PBEsol run on SnReSe4 in P2/m, at 1.5 GPa finished: net magnetic moment = 0.00 μB/atom
PBEsol run on NiAs-type chromium monotelluride in P63/mmc, +5.4% shear strain between [1-100] and [0001] finished: net magnetic moment = 1.91 μB/atom; vs measured: unstrained CrTe (P63/mmc): saturation moment per atom 1.2 μB